Compound & Symmetry & System & Method & Remark & Result \\
\hline
o-hafnium(IV) oxide & Pca2$_{1}$, orthorhombic & tungsten-on-hafnium substitution ($\mathrm{W_{Hf}}$), net spin 1 μB at charge +1 and 2 μB at charge 0 & DD-r2SCAN & such values missed their lab check & reorganisation energy λ for q = +1, starting at the q = 0 equilibrium geometry 0.98 eV; Huang–Rhys factor in charge state +1, starting from the geometry of charge state 0 18; accepting-mode phonon energy ħΩ for charge state +1, along the +1/0 configuration coordinate 46 meV; reorganisation energy λ for q = 0, starting at the q = +1 equilibrium geometry 1.00 eV; Huang–Rhys factor in charge state 0, starting from the geometry of charge state +1 19; accepting-mode phonon energy ħΩ for charge state 0, along the +1/0 configuration coordinate 45 meV \\
bixbyite yttrium sesquioxide & - & nitrogen-on-oxygen substitution ($\mathrm{N_{O}}$), charge +2, C1 symmetry, local vibrational mode: the only one, mainly a stretch of O-N & RPBE at r2SCAN's lattice & its lab check passed, but had no case like this & harm. freq. 997 cm-1 \\
amorphous La2Si2O7 & - & one He atom, at one cell's lowest site, centred 2.43 Å from the nearest atom of the undisturbed glass, closest contact He to O 2.54 Å, at rest & r2SCAN+rVV10 & a learned potential made the glass & highest harmonic frequency from the guest-only partial Hessian 320 cm-1; 2nd highest harmonic vibrational wavenumber of the guest in the rigid glass 240 cm-1; 3rd highest harmonic vibrational wavenumber of the guest in the rigid glass 180 cm-1 \\
clean TiN(100) & - & N atom (in C2H6N; bonded to 2 C, and to 2 Ti of the surface) of the adsorbed product of the step Hf(NMe2)3* → Hf(NMe2)2* + NMe2* (earlier: Hf(NMe2)4 dissociates at its bond to NMe2), coverage 0.86 per nm² & PBEsol ΔSCF on r2SCAN+rVV10 geometries & not checked against measurements; the program warned about the relaxation's electronic state; the product may have lower forms & vacuum-referenced N 1s binding-energy shift (work function of the adsorbate-free surface added) vs. N bonded to 2 C and Hf in gas-phase tetrakis(dimethylamino)hafnium -2.26 eV \\
HfAl$_{2}$O$_{5}$ with an amorphous structure & - & one Kr atom, at one cell's bottleneck, in a ring of 4 Al, 1 Hf and 5 O atoms, centred 1 Å from the nearest atom of the undisturbed glass, closest contact Kr to O 2.55 Å & transition-state theory on r2SCAN+rVV10 & not checked against measurements; a learned potential made the glass; bonds of the glass change; one of the path's saddles is unconfirmed, so the barrier may be too low; a lower path may be missing; uncertain by an order of magnitude or more; a real film may be far more permeable & log10 P at 25 °C for that cell (dilute-gas permeability P in mol/(m·s·Pa)) -126.6; log10 P at 200 °C for that cell (dilute-gas permeability P in mol/(m·s·Pa)) -85.2; log10 P at 400 °C for that cell (dilute-gas permeability P in mol/(m·s·Pa)) -64.2 \\
SiO$_{2}$ on Si$_{0.5}$Ge$_{0.5}$(001) pseudomorphic to Si & - & Si atom (bonded to 1 H at 1.67 Å, 1 O at 1.70 Å, 2 Si at 2.31 to 2.32 Å and 1 Ge at 2.36 Å; bonded to the added H; 2.5 Å into the Si0.5Ge0.5 from the interface) at interstitial H (charge -1; 3.3 Å into the Si0.5Ge0.5 from the interface) in a stack & DFT-HSE06 & one small model of the interface; the alloy is an ordered stand-in & ground-state IAO charge of Si 0.41 e \\
bond-breaking step CH$_{3}$CH(CH$_{3}$)OH* → CH$_{3}$CH(CH$_{2}$)OH* + hydrogen adatom on rhodium (111) with a preadsorbed CH$_{2}$CHCH$_{2}$ density of 3.0 nm⁻² & - & 1.01 nm² cell & harmonic transition-state theory on optB88-vdW//rev-vdW-DF2 & the same calculation in rev-vdW-DF2 missed its lab check on clean surfaces' barriers; any barrier to entering the layer is left out; may be too fast, as any rise to the separated fragments isn't counted & common logarithm of the reaction probability per surface collision from the gas phase at 300 °C, layer blocking not included -4.6 \\
diamond (carbon) & - & substitutional calcium impurity ($\mathrm{Ca_{C}}$), neutral, 1e20 defects/cm³ & PBEsol (partly with r2SCAN force constants) + T-matrix and Boltzmann transport & the same calculation in r2SCAN missed its lab check; rough, as its electronic state depends on the k-points; the force constants are rough; sensitive to a small gap between the defect's levels & κ$_{lat}$ at 300 K with boundary scattering (L = 20 nm) 59.7 W/m-K; κ$_{lat}$ at 300 K with boundary scattering (L = 100 nm) 145 W/m-K; κ$_{lat}$ at 300 K with boundary scattering (L = 1000 nm) 247 W/m-K \\
silanol-terminated SiO$_{2}$ (α-cristobalite, (101) face) with 4.9 single ≡Si–OH sites per nm² & - & C atom (in a molecule with no bond to the surface; bonded to O and 2 C; one of 4 alike) of intact adsorbed Ni(acac)2, coverage 0.61 per nm² & r2SCAN on r2SCAN+rVV10 geometries & less sure, as electrons probably drifted into a level that the hole pulls down & atoms-in-molecules (AIM) charge on C with the core vacancy present and its charge counted -0.38 e; Bader electrons gained by the adsorbate upon core-hole creation (overestimates the charge transfer) 0.08 \\
bare (010) face of beta-Ga$_{2}$O$_{3}$ & - & surface O atom (bonded to H and 2 Ga; 0.1 Å below the adsorbate-free surface's top heavy atom) beside reacted AsH3 (split into AsH2 (on Ga) and H (on O)), coverage 0.73 per nm² & r2SCAN ΔSCF on r2SCAN+rVV10 geometries & its lab check passed, but had no case like this; the surface is metastable, as it has a lower form; other products may be lower & BE(O 1s) relative to E$_{vac}$ of the surface prior to adsorption (single-line experimental calibration) 538.50 eV; O 1s BE shift from the substrate signal 2.16 eV; initial-state contribution to the O 1s core-level shift relative to the substrate peak 1.34 eV; final-state relaxation term in BE(O 1s) − BE(substrate O 1s) 0.82 eV \\
the reaction MoO2(acac)2* → MoO2(CH3C(O)CC(CH3)O)(acac)* + H* on Mo(110) precovered with 1.7 acac per nm² & - & 1.75 nm² cell, acac: acetylacetonate & harmonic transition-state theory on rev-vdW-DF2 & this method missed its lab check on clean surfaces' barriers; the barrier may be too high, as the path starts above the reactants' lowest state; the layer rearranges into a higher form than its reference, and a lower one may exist; the search may have missed a lower arrangement of the layer; may be too fast, as any rise to the separated fragments isn't counted & log10 k$_{f}$(200 °C) in s⁻¹ 5.4; log10 k$_{f}$(300 °C) in s⁻¹ 6.8; log10 k$_{f}$(400 °C) in s⁻¹ 7.8; common logarithm of the reaction probability per surface collision from the gas phase at 300 °C, layer blocking not included 0.0 \\
Al diffusion along the [1$\bar{2}$10] symmetric tilt boundary with a (10$\bar{1}$1) boundary plane in hcp Ru & - & - & DFT-r2SCAN & this method missed its lab check & Q along [1$\bar{2}$10] (formation + migration) 3.86 eV; Q along [10$\bar{1}$$\bar{2}$] (formation + migration) 4.49 eV; activation energy difference relative to bulk diffusion, along the easiest direction -0.89 eV; activation energy in the easiest direction minus the bulk value, plus the segregation energy -1.40 eV \\
clean p(2×2)-reconstructed Si(100) surface with asymmetric (buckled) dimers after uptake of 6.8 HBr/nm² & - & reaction HBr(g) → HBr(surface, split or whole), 1.18 nm² cell & rev-vdW-DF2//r2SCAN+rVV10 & r2SCAN+rVV10 missed its lab check on metals; a rebuilt layer, which a real surface needn't reach & cumulative average reaction energy up to this coverage, starting from zero -1.78 eV; mean reaction energy between 5.1 nm⁻² and this coverage -0.69 eV \\
Si$_{2}$CN$_{4}$ (silicon carbodiimide nitride) & Aea2, orthorhombic & platinum-on-silicon substitution ($\mathrm{Pt_{Si}}$) & DFT-r2SCAN & - & distance between Pt and its nearest neighbor N in the -1 charge state 2.02 angstrom; displacement of Pt from the lattice site in charge state -1 0.55 angstrom; distance between Pt and its nearest neighbor N in the -2 charge state 2.06 angstrom; displacement of Pt from the lattice site in charge state -2 0.65 angstrom; distance between Pt and its nearest neighbor N in the -3 charge state 2.03 angstrom; displacement of Pt from the lattice site in charge state -3 0.95 angstrom \\
amorphous indium-gallium oxide (2:1 In:Ga) & - & O atom (bonded to 3 In and 1 Ga; 2.99 Å from the defect) at interstitial H (charge -1; as H on metal; nearest metals Ga at 1.6 Å, In at 2.3 Å, In at 2.9 Å, In at 3.5 Å and In at 3.6 Å) & HSE06 on r2SCAN geometries & such values missed their lab check; a learned potential made the glass; usually not the lowest form at this charge; includes a lasting rearrangement of the glass & NQCC C_Q for ¹⁷O -2.89 MHz \\
reaction Ni(Cp)* + H* → Ni* + CpH* on Ni/Si-terminated NiSi(010) (axes b < a < c) & - & - & harmonic transition-state theory on rev-vdW-DF2 & this method missed its lab check on barriers; the surface itself rearranges; the saddle is only one stage's, and another may be higher; DFT didn't follow the whole path & log10 of the forward reaction rate per site in s⁻¹ at unit coverages and 200 °C 3.7; log10 of the forward reaction rate per site in s⁻¹ at unit coverages and 300 °C 5.3; log10 of the forward reaction rate per site in s⁻¹ at unit coverages and 400 °C 6.4; log10 of the reverse rate constant in s⁻¹ at 300 °C, per site at unit coverages 4.3 \\